Simulation summary

CdP2Sn chalcopyrite, (101) slab by r²SCAN -> surface energy 0.7 J/m2